{"formula": "NbS3Se5W3", "sg": "No. 8", "case": "neutral vacancy on the tungsten sublattice (V_{W}) (site 1 of 3), pure-element reservoirs, 24-atom supercell", "xc": "HSE06+D3(BJ)", "remark": "doubtful: it includes the strain energy of another functional's geometry", "defect formation energy [eV]": 5.85}
{"formula": "CaITeTl", "case": "sulfur on the iodine site (S_{I}) in a sheet, 1-in-9 replacement", "xc": "r²SCAN", "substitution energy [eV]": 1.80}
{"formula": "α-CTa2", "sg": "No. 164", "case": "lead on the tantalum site (Pb_{Ta}), 1-in-18 replacement", "xc": "GGA-PBEsol", "substitution energy [eV]": 4.83}
{"formula": "Ag4MgPd5", "sg": "No. 123", "case": "(101) surface, 6.2 Å slab", "xc": "r2SCAN+rVV10", "density of states within about 0.2 eV of the Fermi level [states/eV per atom]": 0.376}
{"formula": "CuPt8", "sg": "No. 139", "case": "neutral vacancy on the platinum sublattice (V_{Pt}) (next to 2 Cu and 10 Pt), 27-atom supercell", "xc": "GGA-PBEsol", "density of states within about 0.4 eV of the Fermi level [states/eV per atom]": 1.299}
{"formula": "HfTe", "sg": "No. 187", "xc": "r²SCAN", "lattice constant a [Å]": 3.751, "lattice constant c [Å]": 3.849, "density [g/cm³]": 10.84, "mean distance to the nearest neighbour [Å]": 2.897, "mean distance from Hf to its 6 nearest neighbours [Å]": 2.897}
{"formula": "rock-salt NaCl", "sg": "Fm-3m", "case": "(001) surface, 8.4 Å film", "xc": "r²SCAN", "remark": "doubtful", "mean distance to the nearest neighbour [Å]": 2.763, "shortest distance between two atoms [Å]": 2.731}
{"formula": "Ge2HfO8Ti", "sg": "No. 8", "case": "fluorine on the oxygen site (F_{O}) (site 4 of 8), 1-in-24 replacement", "xc": "HSE", "lattice constant a [Å]": 10.60, "lattice constant b [Å]": 3.780, "lattice constant c [Å]": 7.471, "mean distance from the doped site to its 3 nearest neighbours [Å]": 2.160, "change in volume per atom [%]": 1.365}